interstitial hydrogen close to the interface of o-Hf0.5Zr0.5O2(100) with amorphous Al2O3, orthorhombic Hf0.5Zr0.5O2, 6.5 Å from interface 1, O CN = 1 at q = +1, Hf CN = 1 and Zr CN = 1 at q = -1 by DFT (r2SCAN) (remark: one site in one model; one charge is only metastable; the H stays a proton, with its electrons on the stack's own atoms; its depth differs with its charge; the same calculation in HSE06 missed its lab check) → transition level above valence band of orthorhombic Hf0.5Zr0.5O2 (+1/0) 4.47 eV
vacant O site near the interface of orthorhombic-phase Hf0.5Zr0.5O2(100) on amorphous SiO2, 3.0 Å beyond interface 1, inside orthorhombic Hf0.5Zr0.5O2 by hybrid DFT (HSE06) (remark: one site in one model; this method missed its lab check) → transition level above valence band of orthorhombic Hf0.5Zr0.5O2 (+1/0) 4.14 eV, transition level above valence band of orthorhombic Hf0.5Zr0.5O2 (0/-1) 5.08 eV, transition level above valence band of orthorhombic Hf0.5Zr0.5O2 (-1/-2) 5.17 eV